Simulation summary

formula	system	theory	remark	result
parallel bilayer of MgCl2 on PtSe2 with its upper layer shifted 1/6 of the cell's long diagonal from AbC CaB stacking	sites lettered from the bottom, anions in capitals, strained to a common lattice, AbC AbC is at 1/3	r2SCAN+rVV10	not checked against measurements	stacking energy relative to AbC AbC 33.46 meV per unit cell; vertical distance between the nearest atomic planes of adjacent layers 3.570 Å; electrostatic potential of the top vacuum region relative to the bottom one 112.5 mV
parallel bilayer of CaI2 midway between AbC AbC and AbC BcA stacking	sites lettered from the bottom, anions in capitals	optB86b-vdW	not checked against measurements; sensitive to the choice of valence shells	stacking energy relative to AbC AbC 19.75 meV per unit cell; vertical distance between the nearest atomic planes of adjacent layers 3.566 Å
a parallel bilayer of MgCl2 on SnS2 with its upper layer shifted 1/6 of the cell's long diagonal from AbC CaB stacking	sites lettered from the bottom, anions in capitals, strained to a common lattice, AbC AbC is at 1/3	r2SCAN+rVV10	not checked against measurements	stacking energy relative to AbC AbC 33.37 meV per unit cell; vertical distance between the nearest atomic planes of adjacent layers 3.489 Å; electrostatic potential of the top vacuum region relative to the bottom one 53.6 mV
vertically stacked bilayer of ZrSSe over ZrSe2 (ZrSSe ordered Se-Zr-S from below) at the midway point between AbC AbC and AbC BcA stacking	sites lettered from the bottom, anions in capitals, strained to a common lattice	r2SCAN+rVV10	not checked against measurements	stacking energy relative to AbC AbC 28.13 meV per unit cell; vertical distance between the nearest atomic planes of adjacent layers 3.252 Å; electrostatic potential of the top vacuum region relative to the bottom one 84.1 mV